At the r2SCAN level, rhombohedral lithium metaniobate in R3c (under uniaxial strain of -3% in the [11̄00] direction, other dimensions fixed) shows an avg. NN distance rNN of 1.896 angstrom, a distance from oxygen to the closest atom in its first coordination shell of 1.865 angstrom and a longest O–neighbour distance in the first coordination sphere of 2.251 angstrom.